Simulation summary

Crystal	Space group	Functional	Result
V2RuC	R-3m	r²SCAN	interband ε2 (3 eV) 19; interband ε2 (5 eV) 12
Ba4SnGe	C2/c	r²SCAN	formation energy -0.6 eV per atom